{"compound": "BiScSeTe2", "system": "nanosheet, uniaxial Δa/a0 = +1.2%, with a the shortest lattice vector", "method": "HSEsol", "ionization energy [eV]": 5.77}